Computed values

According to rVV10, CoSeBr in Pmmn has a lowest Γ-point phonon frequency excluding acoustic modes (imaginary reported as negative) of 68.85 cm-1.